Calculated properties

OH-functionalized amorphous SiO₂ (4.1 groups/nm²), reaction O-H* + SiH3(NiPr2) → O-SiH2(NiPr2)* + H2 (first ligand exchange), simulation cell of area 1.45 nm² by HSE06-D3(BJ)//r²SCAN+rVV10 with a ωB97M-V cluster correction (remark: r2SCAN+rVV10 missed its lab check on barriers; includes a rearrangement after desorption; one patch of a glass that a learned potential made) -> overall barrier (largest rise from any state to a later one, desorption included) 1.51 eV